We ran HSE on Sn_Bi in CaScBi₂ (R3̄m) (1 in every 14 substituted) and found that its near-Fermi-level density of states (DOS, window half-width ≈ 0.4 eV) is 0.281 states/eV per atom.
We ran r²SCAN on V_Cu[0] (site 2 of 2) in TiCu₃S₄ (I4̄2m) (32-atom supercell) and found that its average outward relaxation of the first-neighbor shell around the defect is 0.020 Å and its greatest distance moved by any host atom is 0.068 Å.
We ran HSE on the (110) surface of Ti3MoRh2 (P4/mmm) (4.4 Å film) and found that its theoretical energy gap is 0.0 eV.
When V_Se[0] in Pu₄SeS₃ (Pm3̄m) (32-atom supercell) is calculated with GGA-PBEsol, the near-Fermi-level density of states (DOS, window half-width ≈ 0.4 eV) is 2.844 states/eV per atom, the spin polarization near the Fermi level is 85.98 %, the net spin magnetic moment per cell is 89.94 Bohr magnetons and the maximum local spin moment is 4.939 Bohr magnetons.